Calculated properties

Q: What does GFN1-xTB (tight binding) give for Si$_{5}$CGe$_{4}$ (I$\bar{4}$m2) (+1.2% [110]/[001] shear strain)?
A: The E(ε) − E(0) is 0.484 meV atom⁻¹ and the shear component of the stress tensor is 0.640 GPa.

Task: estimate the DFT (LDA) result for BaZrO3 (I4/mcm) (+4.5% shear strain between [110] and [001]).
Answer: E(ε) − E(0) 7.435 meV atom⁻¹ and shear component of the stress tensor 3.892 GPa

Task: estimate the MEAM (force field) result for PtNi5 (P-6m2) (+0.75% biaxial strain in the (0001) plane).
Answer: E(ε) − E(0) 1.680 meV atom⁻¹ and mean in-plane normal stress in the tension-positive convention 2.955 GPa

Q: What does DFT (r2SCAN) give for AgNO3 (R-3c) (+1.5% shear strain between [0001] and [11-20])?
A: The E(ε) − E(0) is 0.103 meV atom⁻¹ and the shear component of the stress tensor is 0.168 GPa.

Task: estimate the vdW-DF-cx result for CaPdF6 (Fm-3m) (+3% biaxial strain in the (111) plane).
Answer: E(ε) − E(0) 3.316 meV atom⁻¹ and mean in-plane normal stress in the tension-positive convention 0.987 GPa

Task: estimate the BEEF-vdW result for ilmenite-type MgTiO$_{3}$ (+1% equibiaxial strain in (11$\bar{2}$0)).
Answer: E(ε) − E(0) 1.680 meV atom⁻¹ and mean in-plane normal stress in the tension-positive convention 2.796 GPa

Task: estimate the DFT-PBEsol result for ordered Sc$_{0.25}$Al$_{0.75}$N (P3m1) (-0.5% equibiaxial strain in (0001)).
Answer: E(ε) − E(0) 0.654 meV atom⁻¹ and mean in-plane normal stress in the tension-positive convention -1.736 GPa

Task: estimate the r²SCAN+D3(BJ) result for TiZr$_{3}$SSe$_{7}$ (P3m1) ((0001) plane strained biaxially by +1%, remaining dimensions unchanged).
Answer: E(ε) − E(0) 2.180 meV atom⁻¹ and mean in-plane normal stress in the tension-positive convention 1.417 GPa

Q: What does DFT-PBEsol give for LiGaSSe (I212121) (-1% biaxial strain in the (010) plane)?
A: The E(ε) − E(0) is 0.832 meV atom⁻¹ and the mean in-plane normal stress in the tension-positive convention is -0.635 GPa.

Task: estimate the DFT (r2SCAN) result for Sc$_{2}$O$_{2}$S (P$\bar{3}$m1) (uniaxial strain ε = -1.5% along [0001]).
Answer: E(ε) − E(0) 2.025 meV atom⁻¹ and axial stress under uniaxial loading (tensile positive) -2.999 GPa

Q: What does DFT-PBEsol give for MgZn$_{4}$SSe$_{4}$ (I$\bar{4}$m2) (uniaxial strain ε = +1% along [001])?
A: The E(ε) − E(0) is 0.329 meV atom⁻¹ and the axial stress under uniaxial loading (tensile positive) is 0.477 GPa.

Q: What does DFT-PBEsol give for pyrite-type ZnO$_{2}$ (-1.5% equibiaxial strain in (001))?
A: The E(ε) − E(0) is 3.680 meV atom⁻¹ and the mean in-plane normal stress in the tension-positive convention is -4.217 GPa.

Task: estimate the DFT (r2SCAN) result for WAlO$_{4}$ (C2/m) ((010) plane strained biaxially by +1%, remaining dimensions unchanged).
Answer: E(ε) − E(0) 3.769 meV atom⁻¹ and mean in-plane normal stress in the tension-positive convention 5.948 GPa

Q: What does DFT-PBEsol give for In2Al3N5 (R-3m) (+2% uniaxial strain along [11-20])?
A: The E(ε) − E(0) is 4.188 meV atom⁻¹ and the axial stress under uniaxial loading (tensile positive) is 6.740 GPa.

Task: estimate the Stillinger-Weber (force field) result for Cd$_{3}$ZnS$_{3}$Te (P3m1) (+1.5% equibiaxial strain in (0001)).
Answer: E(ε) − E(0) 4.553 meV atom⁻¹ and mean in-plane normal stress in the tension-positive convention 1.815 GPa

Q: What does DFT-PBEsol give for Al3P2As (Imm2) (-0.8% biaxial strain in the (001) plane)?
A: The E(ε) − E(0) is 1.058 meV atom⁻¹ and the mean in-plane normal stress in the tension-positive convention is -0.979 GPa.

Q: What does MACE-MPA-0 (machine-learned potential) give for CuGaCl4 (I-4) (-1% biaxial strain in the (001) plane) (remark: doubtful: it relaxed to a cell whose proportions differ from the given one's by over 8%)?
A: The E(ε) − E(0) is 0.131 meV atom⁻¹ and the mean in-plane normal stress in the tension-positive convention is -0.073 GPa.

Task: estimate the r²SCAN+D3(BJ) result for ordered WS$_{0.75}$Se$_{1.25}$ (P3m1) (-2.4% equibiaxial strain in (0001)).
Answer: E(ε) − E(0) 19.66 meV atom⁻¹ and mean in-plane normal stress in the tension-positive convention -6.993 GPa

Q: What does CHGNet 0.3.0 (machine-learned potential) give for V$_{2}$Ni$_{2}$PtPd (Pmm2) (-1% equibiaxial strain in (100))?
A: The E(ε) − E(0) is 1.606 meV atom⁻¹ and the mean in-plane normal stress in the tension-positive convention is -1.881 GPa.

Task: estimate the DFT (LDA) result for open-framework Si (Si24) (uniaxial strain ε = +1.6% along [010]).
Answer: E(ε) − E(0) 3.030 meV atom⁻¹ and axial stress under uniaxial loading (tensile positive) 2.862 GPa

Task: estimate the WC result for wurtzite MgTe (-0.75% equibiaxial strain in (0001)).
Answer: E(ε) − E(0) 0.793 meV atom⁻¹ and mean in-plane normal stress in the tension-positive convention -0.442 GPa

Task: estimate the Tersoff (force field) result for ordered Ge$_{0.125}$Si$_{0.875}$ (Cm) ((001) plane strained biaxially by -2.4%, remaining dimensions unchanged).
Answer: E(ε) − E(0) 17.29 meV atom⁻¹ and mean in-plane normal stress in the tension-positive convention -5.959 GPa

Q: What does DFT-PBEsol give for Ga$_{2}$AlP$_{2}$As (I$\bar{4}$m2) ((001) plane strained biaxially by -2.25%, remaining dimensions unchanged)?
A: The E(ε) − E(0) is 13.58 meV atom⁻¹ and the mean in-plane normal stress in the tension-positive convention is -4.577 GPa.

Q: What does PET-OMat-S (machine-learned potential) give for Ni$_{2}$Cu$_{2}$Al (I4/mmm) (-1% equibiaxial strain in (001))?
A: The E(ε) − E(0) is 0.071 meV atom⁻¹ and the mean in-plane normal stress in the tension-positive convention is 0.111 GPa.